F on Se's site in MgZn7Se8 (space group F-43m) (an ordered alloy, on the 16e site with 3 Zn + 1 Mg neighbours at a mean 2.47 Å) was studied in r2SCAN, where its distance from the F atom to its nearest neighbour, Mg (charge +1) equals 1.89 Å, its displacement of the F atom from the lattice site (charge +1) equals 0.65 Å, its distance from the F atom to its nearest neighbour, Mg (charge -1) equals 1.86 Å and its displacement of the F atom from the lattice site (charge -1) equals 1.32 Å.
The F_Te defect in cubic CdMg3Te4 (space group P-43m, cubic) (atomically ordered alloy) was studied in HSE06, where its distance from the F atom to its nearest neighbour, Mg (charge +1) equals 1.91 Å, its displacement of the F atom from the lattice site (charge +1) equals 1.11 Å, its distance from the F atom to its nearest neighbour, Mg (charge -1) equals 1.90 Å and its displacement of the F atom from the lattice site (charge -1) equals 1.52 Å.